amorphous InGaZnO4 generated with a cooling rate of 3 K/ps, O atom (bonded to 1 In, 1 Ga and 2 Zn; 2.91 Å from the defect) at an O vacancy holding one H (charge +1; as H on metal; the missing O was bonded to 1 In, 1 Ga and 2 Zn; nearest metals Zn at 1.8 Å, In at 2.2 Å, Zn at 2.3 Å, Zn at 3.0 Å and Ga at 3.1 Å) / r²SCAN (remark: not checked against measurements; a learned potential made the glass; without the cell's charged background, about 0.2 eV higher per unit of positive charge; with the core hole its sign may differ) / initial-state ΔBE(O 1s) vs. the O mean in the defect-free film 0.36 eV / change in the atom's initial-state O 1s binding energy on introducing the defect 0.00 eV